Q: What does RPBE on r2SCAN geometries give for dissolved Rh in cobalt disilicide (CoSi2) (Fm-3m) (Δμi ≤ 0 and vacancy E_f ≥ 0 as the only bounds on the rich limits, no limits from other compounds) (remark: the same calculation in r2SCAN missed its lab check; this route is in doubt)?
A: The Q (V_Co mechanism, equilibrium, Co-rich, from the most stable site) is 4.89 eV, the equilibrium activation energy for diffusion by the Si vacancy mechanism, relative to its most stable site (Co-rich limit) is 3.32 eV, the equilibrium activation energy for diffusion by the Co vacancy mechanism, relative to its most stable site (Si-rich limit) is 3.01 eV and the Q (V_Si mechanism, equilibrium, Si-rich, from the most stable site) is 5.15 eV.